Task: estimate the r2SCAN result for orthorhombic Cr2CoGa (Immm).
Answer: density 7.67 g/cm³, energy above competing phases 33 meV/atom, cohesive energy 3.70 eV/atom and states at Fermi level 0.52 per eV per atom

Q: What does r2SCAN give for ScMoCrMn3 (P63mc) (no spin)?
A: The density is 7.61 g/cm³, the cohesive energy is 3.54 eV/atom and the states at Fermi level is 1.226 per eV per atom.

Task: estimate the r²SCAN+U+rVV10 result for CoSnF7 (P-1).
Answer: density 4.61 g/cm³ and energy above competing phases 4 meV/atom

Task: estimate the r²SCAN+rVV10 result for monoclinic Ta2O5(CO2) (P21/c).
Answer: density 6.45 g/cm³, energy above competing phases 39 meV/atom and cohesive energy 7.00 eV/atom

Task: estimate the r2SCAN result for triclinic BaBe5P4 (P-1).
Answer: density 3.27 g/cm³ and cohesive energy 4.02 eV/atom

Task: estimate the r2SCAN result for orthorhombic InAlN2 (Pmc21).
Answer: density 5.52 g/cm³ and cohesive energy 4.72 eV/atom

Q: What does r2SCAN give for monoclinic Ru3O4 (P2/m)?
A: The density is 7.97 g/cm³, the energy above competing phases is 70 meV/atom, the cohesive energy is 5.27 eV/atom and the states at Fermi level is 0.48 per eV per atom.

Task: estimate the r2SCAN result for monoclinic YCu3O3 (P2/c).
Answer: density 5.73 g/cm³, energy above competing phases 43 meV/atom and cohesive energy 5.15 eV/atom